Computed values

- Si, Bi–Zn complex (Bi_Si–Zn_Si), charge 0, spin 1/2, about Cs symmetry, nucleus: Si with 3 Si at 2.33 to 2.35 Å and 1 Bi at 2.63 Å, 6.25 Å from the atom with the most spin: PBEsol on HSE06 geometries (remark: probably depends on the cell's size) integrated spin magnetization in the atom's Voronoi volume 0.019 electrons
- 4H-SiC, Ti–O complex (Ti_Si–Oᵢ), 4H polytype, charge -1, spin 1/2, on the quasi-cubic site of Si, about Cs symmetry, nucleus: Si with 4 C at 1.84 to 1.91 Å, 2.97 Å from the atom with the most spin, mean of 2 alike: r2SCAN on HSE06 geometries (remark: this charge is never the stable one; sensitive to the k-mesh) integrated spin magnetization in the atom's Voronoi volume 0.057 electrons
- orthorhombic HfO₂ (Pca2₁, No. 29), C–C complex (C_O–C_O), charge -1, spin 1/2, on the O site with 4 Hf at a mean 2.18 Å and the O site with 4 Hf at a mean 2.18 Å, about C1 symmetry, nucleus: Hf with 6 O at 2.05 to 2.27 Å and 1 C at 2.33 Å, 3.56 Å from the atom with the most spin: DFT-HSE06 (remark: the electron may be partly the host's own) integrated spin magnetization in the atom's Voronoi volume 0.053 electrons, s contribution to the site's PAW-sphere spin magnetisation 0.002 electrons, PAW-sphere p spin population of the atom 0.002 electrons, integrated d spin density inside the atomic PAW sphere 0.041 electrons
- beta-Si₃N₄, B–Ti complex (B_Si–Ti_Si), charge 0, spin 1/2, about Cs symmetry, nucleus: Si with 4 N at 1.73 to 1.76 Å, 3.21 Å from the atom with the most spin, mean of 2 alike: r2SCAN on HSE06 geometries integrated spin magnetization in the atom's Voronoi volume 0.000 electrons